Q: What does GFN1-xTB (tight binding) give for MoSSe (P-3m1) (-1.5% biaxial strain in the (0001) plane) (remark: doubtful: it relaxed to a cell whose proportions differ from the given one's by over 8%)?
A: The lowest Γ-point phonon frequency excluding acoustic modes (imaginary reported as negative) is 19.33 cm⁻¹.

Q: What does AM05 give for wurtzite InSb (+2% biaxial strain in the (0001) plane)?
A: The lowest Γ-point phonon frequency excluding acoustic modes (imaginary reported as negative) is 31.98 cm⁻¹.

Task: estimate the r2SCAN meta-GGA result for HfSiC2 (P6_3mc).
Answer: lowest Γ-point phonon frequency excluding acoustic modes (imaginary reported as negative) 51.12 cm⁻¹

Task: estimate the DFT (PBE) result for ScGaAl2O6 (R3).
Answer: lowest Γ-point phonon frequency excluding acoustic modes (imaginary reported as negative) 180.9 cm⁻¹

Q: What does DFT (PBE) give for NaTl-type LiZn (Fd-3m)?
A: The lowest Γ-point phonon frequency excluding acoustic modes (imaginary reported as negative) is 137.8 cm⁻¹.

Q: What does PET-OMat-S (machine-learned potential) give for AuAg2Sn (P3m1)?
A: The lowest Γ-point phonon frequency excluding acoustic modes (imaginary reported as negative) is 39.05 cm⁻¹.

Task: estimate the DFT (PBE) result for InGaAs2 (P3m1).
Answer: lowest Γ-point phonon frequency excluding acoustic modes (imaginary reported as negative) 45.95 cm⁻¹

Task: estimate the PET-OMAD-S (machine-learned potential) result for hcp Y (P63/mmc).
Answer: lowest Γ-point phonon frequency excluding acoustic modes (imaginary reported as negative) 94.01 cm⁻¹